Computed values

1. PdNiSi<sub>2</sub>(110) surface (Pmm2, no. 25), 6.8 Å thin film: DFT (LDA) average DOS within approximately ±0.2 eV of the Fermi level 0.328 states/eV per atom
2. SbAs<sub>3</sub> (R3m, no. 160): DFT (LDA) ΔE<sub>f</sub> 0.01 eV per atom
3. Sn<sub>3</sub>Si<sub>5</sub> (Amm2, no. 38), Ga incorporated on the Sn sublattice (site 2 of 3), 1 out of 12: DFT-r2SCAN substitution energy E<sub>sub</sub> -0.49 eV
4. Ti<sub>3</sub>MoSi<sub>4</sub> (Pmmm, no. 47), neutral vacant Ti site (site 1 of 3), biaxially strained by -1.5% in the (010) plane (ordered-cell indices), supercell of 32 atoms: optB86b-vdW average DOS within approximately ±0.4 eV of the Fermi level 0.603 states/eV per atom
5. Hf<sub>3</sub>ZrN<sub>4</sub> (Pmmm, no. 47): DFT-r2SCAN average DOS within approximately ±0.4 eV of the Fermi level 0.286 states/eV per atom
6. InGaSe<sub>2</sub> (P-3m1, no. 164), two-dimensional (2D) nanosheet, layer count 1: rev-vdW-DF2 (remark: doubtful) conduction band minimum below the vacuum level 4.75 eV
7. Ge<sub>2</sub>Si(100) surface (I-4m2, no. 119), 6.0 Å layer with hydrogen surface passivation: DFT-PBE z<sub>max</sub> − z<sub>min</sub> of the non-H nuclei in the slab 3.975 angstrom, minimum interatomic distance excluding H atoms 2.412 angstrom
8. YCl<sub>3</sub> (yttrium trichloride) (C2/m, no. 12), two-dimensional (2D) nanosheet, 2-layer slab: LAK (remark: doubtful) m<sub>h</sub>* (harmonic average over directions) 4.812 m₀
9. WSiC<sub>2</sub>(11-20) surface (R3m, no. 160), 9.3 Å thin film: DFT-r2SCAN WF 4.66 eV
10. CdHgZnS<sub>3</sub> (Cm, no. 8): PBE+D3 m<sub>h</sub>* (harmonic average over directions) 0.240 m₀
11. Sc<sub>4</sub>Co<sub>7</sub>Ge<sub>6</sub> (Im-3m, no. 229): revPBE average DOS within approximately ±0.4 eV of the Fermi level 0.577 states/eV per atom
12. Hf<sub>3</sub>S<sub>5</sub>Se (P3m1, no. 156), neutral vacant Se site, 36-atom supercell: DFT-HSE06 calculated energy of the lowest unoccupied state relative to the highest occupied state 0.000 eV
13. VO<sub>2</sub> (vanadium(IV) oxide), (100)-oriented slab, thickness ~11 Å, S replacing the outermost O atoms: PW91 average DOS within approximately ±0.2 eV of the Fermi level 0.452 states/eV per atom, spin polarization near the Fermi level 80.42 %, largest local magnetic moment (spin contribution) 1.256 μB
14. AuCdSn<sub>8</sub>(010) surface (C222, no. 21), 17.7 Å thin film: DFT (LDA) WF 4.18 eV
15. MgHfB<sub>4</sub> (Pmmm, no. 47), neutral vacant B site (site 1 of 2), 24 atoms per supercell, pure elements as reference: TPSS (remark: doubtful: it includes the strain energy of another functional's geometry) formation energy E<sub>f</sub> 2.75 eV
16. AgNO2 (Imm2), neutral Ag vacancy, 32-atom cell, from the pure elements: SevenNet-0+D3(BJ) (machine-learned potential) formation energy E<sub>f</sub> -0.13 eV
17. chalcopyrite MgSnAs2 (I-42d), (110) surface, 6.5 Å film: HSE06@PBE calculated lowest direct band-gap energy E<sub>dir</sub> 1.148 eV
18. Bi<sub>3</sub>SbS<sub>4</sub>Br<sub>4</sub> (Pm, no. 6): PET-OMat-S+D3(BJ) (machine-learned potential) ΔE<sub>f</sub> -0.73 eV per atom
19. In<sub>3</sub>P<sub>2</sub>As(11-20) surface (P3m1, no. 156), 8.3 Å thin film: DFT-PBEsol calculated band gap E<sub>g</sub> 1.24 eV
20. Sb<sub>2</sub>Te<sub>3</sub> (antimony tritelluride) (R-3m, no. 166), two-dimensional (2D) nanosheet, 2-layer slab: DFT (LDA) E<sub>vac</sub> − E<sub>VBM</sub> 4.77 eV
21. Ti5C2N3 (C2/m), P substituting for C, 1 in 6: DFT-PBEsol average DOS within approximately ±0.4 eV of the Fermi level 0.355 states/eV per atom
22. Mg2CdZnS4 (P3m1): DFT-PBE volume 23.1 Å^3/atom
23. Li<sub>2</sub>TaNbO<sub>6</sub> (R3, no. 146), Zn incorporated on the Li sublattice (site 1 of 2), 1 out of 8: DFT-PBEsol (remark: doubtful) total magnetization of the cell 0.231 μB, largest local magnetic moment (spin contribution) 0.045 μB
24. hexagonal diamond elemental silicon(11-20) surface, 9.5 Å layer with hydrogen surface passivation: DFT (LDA) conduction band minimum below the vacuum level 3.66 eV
25. Ga<sub>3</sub>AlSb<sub>2</sub>As<sub>2</sub> (P-4m2, no. 115), Pb incorporated on the Al sublattice, 1 out of 4: PBEsol+D3(BJ) (remark: doubtful: it includes the strain energy of another functional's geometry) substitution energy E<sub>sub</sub> 1.35 eV
26. Hf<sub>3</sub>TaWC<sub>5</sub> (Imm2, no. 44): DFT-PBEsol mean interatomic distance between hafnium and its 6 nearest neighbouring atoms 2.267 angstrom
27. Co<sub>3</sub>InSnS<sub>2</sub> (R-3m, no. 166), Bi incorporated on the Sn sublattice, 1 out of 4: DFT (LDA) (remark: doubtful: the moment doesn't fit the electron count, so bands are partly filled on this k-mesh) total magnetization of the cell 0.743 μB, largest local magnetic moment (spin contribution) 0.077 μB
28. Cd<sub>2</sub>SSe(11-20) surface (R-3m, no. 166), 6.0 Å thin film: DFT-PBE (remark: doubtful) average DOS within approximately ±0.2 eV of the Fermi level 0.368 states/eV per atom
29. Si3H, sheet, with Cl for the outermost H: DFT-HSE06 calculated band gap E<sub>g</sub> 1.62 eV
30. FeS (iron monosulfide) (P4/nmm, no. 129), two-dimensional (2D) nanosheet, 3-layer slab: r2SCAN+rVV10 (remark: doubtful) WF 4.93 eV
31. IrCuAl<sub>2</sub> (Pmmm, no. 47), ε<sub>biaxial</sub> = -3%, strain plane (100): DFT-PBE average DOS within approximately ±0.4 eV of the Fermi level 0.329 states/eV per atom
32. WMo<sub>2</sub>Si<sub>6</sub> (C222, no. 21), neutral vacant W site, 36 atoms per supercell, pure elements as reference: DFT-PBE (remark: doubtful: it includes the strain energy of another functional's geometry) formation energy E<sub>f</sub> 2.32 eV